First-principles data

formula & case & theory & remark & result \\
\hline
gaseous CF3CF=CHF & name: (Z)-1,2,3,3,3-pentafluoropropene & B2GP-PLYP-D3(BJ)//ωB97X-D3(BJ) & - & vertical ionization energy 11.07 eV; adiabatic ionization energy 10.53 eV \\
dissociation of adsorbed CH2CCHCCH into adsorbed CHCCHCCH and an adsorbed H atom on Si-terminated PtSi(011) (axes b < a < c) & - & rev-vdW-DF2 & not checked against measurements & reaction energy (each species adsorbed separately) 0.09 eV \\
clean Cu(111) & C atom (bonded to 2 H and 2 C; one of 2 alike) of intact adsorbed BuSH, adsorbed at an areal density of 1.14/nm² & r2SCAN+rVV10 & - & bond length C-H 1.10 Å; bond length C-C 1.52 Å; height above the adsorbate-free surface's top heavy atom 3.5 Å \\
adsorbed SiN on Mo(321) & - & rev-vdW-DF2 & - & shortest bond from adsorbate N to surface Mo 1.99 Å; shortest bond from adsorbate Si to surface Mo 2.43 Å; N-Si bond length within the adsorbate 1.74 Å \\
polar orthorhombic (Pca21) ZrO2 with Ge on 6.25% of the cation sites & (111) film at +2% biaxial strain, one quasi-random Zr30Ge2O64 cell, single domain, axis 1 the long one and 3 along the polarization as counted from fluorite & r2SCAN+rVV10 & not checked against measurements; the polar phase is strongly distorted & piezoelectric constant e33 -2.12 C/m²; piezoelectric constant e31 -2.83 C/m²; piezoelectric constant e32 -2.46 C/m²; piezoelectric constant e15 -0.45 C/m²; piezoelectric constant e24 1.02 C/m² \\
interstitial hydrogen near the interface between Al2O3 and Si(001) & 0.2 Å into the Si from interface 2, the lower (001) face of Si against Al2O3, bonded to 1 O at charge +1, bonded to 1 Si at charge -1 & TASK & one site in one model; the same calculation in HSE06 missed its lab check & transition level above valence band of Si (+1/-1) 0.27 eV \\
hydroxylated monoclinic ZrO2(-111), with 4.5 bridging OH per nm² & butanethiol adsorbed, 1.33 nm² cell & r2SCAN+rVV10 & not checked against measurements; includes a rearrangement of the surface & molecular adsorption energy (negative if bound) -1.14 eV \\
bare Ir(111) & F atom (bonded to Ir of the surface; one of 2 alike) of reacted F2 (split into 2 × F (on Ir)), coverage 0.98 per nm² & r2SCAN ΔSCF on r2SCAN+rVV10 geometries & not checked against measurements; other products may be lower & core-level F 1s binding-energy shift (relative to F bonded to F in gaseous F2, after adding the adsorbate-free surface's work function) -9.46 eV; initial-state part of the F 1s shift (relative to F bonded to F in gaseous F2, after adding the adsorbate-free surface's work function) -4.17 eV; final-state (screening) part of the F 1s shift (relative to F bonded to F in gaseous F2, after adding the adsorbate-free surface's work function) -5.29 eV \\
Pt_4 on clean tetragonal W2N(001) (β-Mo2N structure) & adsorbed without reacting with the surface & r2SCAN+rVV10 & this method missed its lab check; rests on an intact structure that is metastable against reacting with the surface; the slab's magnetism may be an artefact; the surface is metastable, as it has a lower form & energy of the heaped or upright form less the flat-lying form 2.60 eV \\
stack of MoS2, WS2 and WS2 (bottom to top) in AbA BcB CbC stacking & bottom-up stacking notation, uppercase anions, strained into a commensurate 1×1 cell & DFT (LDA) & not checked against measurements & lattice constant 3.127 Å; electrostatic potential step (vacuum above minus below) -39.9 mV; out-of-plane 2D polarization (positive upward) -0.353 pC/m \\
one Ta atom on free-standing monolayer InSe with one Se vacancy in the upper face & - & rev-vdW-DF2 on r2SCAN+rVV10 geometries & not checked against measurements; may not be converged; a lower state that displaces an atom of the sheet isn't counted & barrier to pass through the sheet from its deepest site 0.83 eV \\
the aqueous cleavage of the Si-N bond of Si(NHSiH3)2F-NHSiH3 (a cluster model of silicon nitride) by HF with acetic acid & 3 further explicit waters, etchant at 1 mol/L, its parts already together, associative path & ωB97M-V/SMD//B3LYP-D4 & this method missed its lab check & Gibbs energy of the reactant complex relative to the separated reactants (25 °C) 30.9 kJ/mol; Gibbs energy of the first transition state relative to the separated reactants (Si-F forms, 25 °C) 45.7 kJ/mol; Gibbs energy of the first intermediate relative to the separated reactants (adduct, 25 °C) 21.2 kJ/mol; Gibbs energy of the second intermediate relative to the separated reactants (adduct, 25 °C) -13.7 kJ/mol; Gibbs energy of the third intermediate relative to the separated reactants (adduct, 25 °C) -16.6 kJ/mol; Gibbs energy of the third transition state relative to the separated reactants (Si-N breaks, 25 °C) 1.2 kJ/mol \\